Computed values

Within r2SCAN meta-GGA, CeCoAl in Pnma is found to have a D_calc of 6.85 g/cm^3, a decomposition energy (negative if stable) of 32 meV/atom, a cohesive energy of 4.53 eV/atom and a N(EF) of 0.36 per eV per atom.